Q: What does LDA give for a two-dimensional crystal of MgSnO2 in Aem2 (1-layer)?
A: The CBM depth below vacuum is 3.53 eV.